Simulation summary

Within ωB97M-V/SMD//B3LYP-D4 with 12 explicit outer waters, the ligand exchange [Zr(OH)4(H2O)2] + Br⁻ + H⁺ ⇌ [ZrBr(OH)3(H2O)2] + H2O in water (remark: not checked against measurements, and ωB97M-V/SMD's mean absolute error on binding constants is 1.8 log units) is found to have a log K value for the reaction at 25 °C of 0.8 and a ΔG°_rxn(25 °C) of -4.7 kJ/mol.